r²SCAN gives HfNiPb (F-43m) a magnetization M of 0.00 μ_B/atom.
r2SCAN+rVV10 predicts that CsAgHg2Si2Te6 (P-1) has a magnetization M of 0.00 μ_B/atom.
r²SCAN gives Rb3Ti8O8N4 (P21/m) a magnetization M of 0.00 μ_B/atom.
r2SCAN+rVV10 gives NaReN2 (P63/mmc) a magnetization M of 0.00 μ_B/atom.
r²SCAN predicts that Ba2CaH6 (Fm-3m) has a magnetization M of 0.00 μ_B/atom.
r2SCAN+rVV10 gives Ba2CaB2N4 (C2/m) a magnetization M of 0.00 μ_B/atom.
r2SCAN+U+rVV10 predicts that Co2TaSbO6 (P21) has a magnetization M of 0.00 μ_B/atom.
r²SCAN gives Zr2TiO6 (P42/mnm) a magnetization M of 0.00 μ_B/atom.
r²SCAN gives KTi2O4 (Pmmn) (remark: the magnetic order is undecided) a magnetization M of 0.00 μ_B/atom.
r²SCAN predicts that Y3Si2As (Pmmn) has a magnetization M of 0.00 μ_B/atom.
r2SCAN+rVV10 predicts that NaCa4AlSn3Te4O24 (P312) has a magnetization M of 0.00 μ_B/atom.
r²SCAN predicts that CoAlF6 (Fm-3m) has a magnetization M of 0.00 μ_B/atom.